Simulation summary

Compound	Symmetry	Method	Near-Fermi-level density of states (DOS, window half-width ≈ 0.4 eV) [states/eV per atom]
Al7 N2 P1 Sb4	No. 160	HSE06	0.070
SnPd2SeS2	C2/m	PBEsol	0.455